rev-vdW-DF2 gives Ir(111) with adsorbed CH3C(C)O (remark: this method missed its lab check) a formation energy (against CH4(g), H2O(g) and H2(g)) of 2.83 eV.
HISS predicts that Cl_i defect in amorphous In-Ga-Zn oxide, cation ratio In:Ga:Zn = 2:1:2 (where at charge -1 it settles as chloride, Cl forming a 2.57 Å bond to Zn and a 2.58 Å bond to In, Fermi level at the bottom of the conduction band, ½Cl2 as the reference state) (remark: a learned potential made the glass; not checked against measurements; one site in one model) has a formation energy (charge -1) of -1.84 eV.
optB88-vdW//rev-vdW-DF2 gives Ti(CH3CH(CH2)O)(CH3CH(CH3)O) adsorbed on Si/Ti-terminated C54-TiSi2(131) (axes a < b < c) (remark: the same calculation in rev-vdW-DF2 missed its lab check) a formation energy (against Ti(s), CH4(g), H2O(g) and H2(g)) of -0.75 eV.
DD-PBE0 predicts that F at an interstitial site in amorphous In-Ga oxide (In:Ga = 1:2 at. ratio) (fluoride site at q = -1, F–Ga bond lengths 1.87 and 2.00 Å, Fermi level at the CBM, referenced to ½F2) (remark: a learned potential made the glass; not checked against measurements; one site in one model) has a formation energy (charge -1) of -3.07 eV.